Calculated properties

Q: What does r²SCAN give for an Ag-on-Ga substitution (Ag$_\text{Ga}$) in zinc-blende GaAs (space group F-43m) (in the q = -2 charge state) (remark: such values missed their lab check; one k-point can split like atoms by about 0.3 eV)?
A: The initial-state E$_B$(defective) − E$_B$(pristine) for As 3d, averaged over 4 atoms 2.5 Å from the defect center is -0.99 eV.